{"compound": "θ-TaN", "space_group": "#187", "system": "-0.5% biaxial strain in the (0001) plane", "method": "DFT-PBE", "softest optical mode frequency at q = 0 (negative if unstable) [cm^-1]": 515.2}
{"compound": "rhombohedral Zn2SeTe", "space_group": "#160", "system": "-2% uniaxial strain along [0001]", "method": "Stillinger-Weber (force field)", "softest optical mode frequency at q = 0 (negative if unstable) [cm^-1]": 76.43}